Simulation summary

Crystal; Case; Method; Remark; log10 of the rate constant for desorption in s⁻¹ at 200 °C; log10 of the rate constant for desorption in s⁻¹ at 300 °C; log10 of the rate constant for desorption in s⁻¹ at 400 °C
NH3 on Al-terminated Ni2Al3(10-11); -; detailed balance with unit sticking on r2SCAN+rVV10//rev-vdW-DF2; the same calculation in rev-vdW-DF2 missed its lab check on binding energies; 3.1; 5.1; 6.6
Al(acac)Cl2 adsorbed on Al/Cu-terminated η2-CuAl(001) (axes b < c < a); acac: acetylacetonate; detailed balance with unit sticking on r2SCAN+rVV10//rev-vdW-DF2; the same calculation in rev-vdW-DF2 missed its lab check on binding energies; -6.6; -2.0; 1.1
CH3Cl adsorbed on Al/Ru-terminated RuAl(110); -; detailed balance with unit sticking on r2SCAN+rVV10//rev-vdW-DF2; "the same calculation in rev-vdW-DF2 missed its lab check on binding energies; the slab's lower magnetic state isn't used"; 7.3; 8.6; 9.4
CH2NH on Al-terminated NiAl(100); -; detailed balance with unit sticking on optB88-vdW//rev-vdW-DF2; the same calculation in rev-vdW-DF2 missed its lab check on binding energies; -12.3; -7.0; -3.4